First-principles data

Q: What does SevenNet-0 (machine-learned potential) give for TaLaO₄ (P4̄m2, no. 115)?
A: The lowest ω_opt(Γ) (< 0 if imaginary) is -157.1 cm-1.

Q: What does rev-vdW-DF2 give for Sn₃ZnO₄ (P4mm, no. 99)?
A: The a-axis length is 3.869 Å, the lattice constant c is 9.450 Å, the crystallographic density Dx is 5.700 g cm⁻³, the mean nearest-neighbor separation is 2.157 Å, the shortest center-to-vertex distance in the O coordination polyhedron is 2.007 Å and the largest O–ligand distance in the first coordination shell is 2.266 Å.